Formula & Space group & Case & Method & Density of states within about 0.2 eV of the Fermi level [states/eV per atom] \\
\hline
(10$\bar{1}$0)-oriented AlTaTi surface & P6$_3$/mmc, No. 194 & d$_{slab}$ = 15.8 Å & DFT (PBEsol) & 0.672 \\